Simulation summary

rhombohedral PtBa4O6 (R-3c) / GW (G0W0 from r2SCAN) / calculated lowest direct bandgap 3.90 eV / quasiparticle weight at the valence band maximum 0.76 / quasiparticle residue at the bottom of the conduction band 0.79 / calculated band-gap energy (incl. SOC) 3.73 eV / calculated spin-orbit-corrected direct band-gap energy 3.84 eV
monoclinic PdCoCl4 (C2/c) / r2SCAN+U+rVV10 / principal component of the electric field gradient at the cobalt site 8.42 ×10²¹ V/m² / (Vxx − Vyy)/Vzz at the Co site 0.35 / Co NQCC (absolute value) 85.5 MHz / highest Co NQR frequency 18.1 MHz
VW2Si6 (C222) / r²SCAN / total DOS at the Fermi energy calculated with SOC 0.24 per eV per atom / binding energy per atom relative to free atoms (SOC included) 5.62 eV atom⁻¹
orthorhombic Pb2Cs3Br4Cl3 (Imm2) / r2SCAN+rVV10 / electron effective mass 0.28 m_0
monoclinic GaEu2I (P21/m) / r2SCAN+rVV10 / Drude plasma energy ħΩ_p 1.22 eV / √⟨v_F²⟩ 1.95 ×10⁵ m/s / ρ0 × λ 73.3 ×10⁻¹⁶ Ω m² / lowest plasma frequency ωp 0.28 eV / highest plasma frequency ωp in any direction 1.77 eV / best-axis ρλ 39.9 ×10⁻¹⁶ Ω m²
rhombohedral LaSrSeS (R3m) / r2SCAN+rVV10 / formation energy -2.35 eV atom⁻¹
monoclinic LiFr3F4 (C2/m) / r²SCAN / formation energy -2.85 eV atom⁻¹
YAuGa2 (Cmcm) / r²SCAN / number of 4d electrons per yttrium atom in filled states 2.2 / DOS-weighted average of E − EF over occupied Y 4d states -2.92 eV / number of 5d electrons per gold atom in filled states 9.5 / DOS-weighted average of E − EF over occupied Au 5d states -5.63 eV / number of 4s electrons per gallium atom in filled states 1.1 / DOS-weighted average of E − EF over occupied Ga 4s states -7.14 eV